First-principles data

crystal & symmetry & theory & L* & a* value & CIELAB b* (+ yellow, − blue) & CIELAB chroma C* \\
\hline
BaCaZn$_2$In$_2$ & #164 & r²SCAN & 80 & 0.00 & 8 & 8 \\
IrSn$_3$Ge & #12 & r²SCAN & 82 & 1 & 0.00 & 1 \\
Sc$_4$MgCu$_3$ & #47 & r²SCAN & 73 & 2 & 5 & 5 \\
IrCuZn$_2$ & #65 & r²SCAN & 77 & 2 & 5 & 5 \\
Ti$_6$ZnTe$_2$ & #189 & r²SCAN & 77 & 4 & -1 & 4 \\
SrPtGe & #198 & r²SCAN & 74 & 4 & -2 & 4 \\
Sr4PdPt & I41/amd & r²SCAN & 87 & -12 & 27 & 30 \\
ScRu$_3$Ga$_2$ & #65 & r²SCAN & 71 & 0.00 & -4 & 4 \\
Zr$_3$Al$_2$O & #213 & r²SCAN & 77 & 0.00 & 1 & 1 \\
YScNi$_2$Si$_4$ & #38 & r²SCAN & 76 & -2 & 2 & 2 \\
Mn$_3$GaC$_2$ & #194 & r²SCAN & 78 & 1 & 1 & 2 \\
Ca$_2$Ir$_5$Si$_4$ & #69 & r²SCAN & 76 & 3 & 5 & 6 \\
BaCa$_2$Zn & #123 & r²SCAN & 82 & -4 & 2 & 4 \\
AgNiTe & #216 & r²SCAN & 66 & 0.00 & -18 & 18 \\
NbPt5 & Cmmm & r²SCAN & 84 & -1 & -1 & 2 \\
TaVMn$_2$Fe$_2$Ge$_2$ & #115 & r²SCAN & 80 & 0.00 & 2 & 2 \\
Ca$_3$LaZn$_4$ & #123 & r²SCAN & 81 & -3 & 1 & 3 \\
Sn & #194 & r²SCAN & 95 & 0.00 & -1 & 1 \\
Sr$_2$Pt$_4$AuSi$_3$ & #115 & r²SCAN & 77 & 6 & 0.00 & 6 \\
K$_3$Na$_4$Hg$_4$ & #71 & r²SCAN & 90 & 0.00 & -2 & 2 \\
SrNiSn & P4/nmm & r²SCAN & 72 & 3 & 4 & 5 \\
AuInGa$_2$ & #11 & r²SCAN & 91 & 0.00 & -1 & 1 \\
W3Mo & Fm-3m & r²SCAN & 79 & 0.00 & 2 & 2 \\
CaLa$_2$Ni$_4$Al$_2$ & #12 & r²SCAN & 79 & 1 & 1 & 1 \\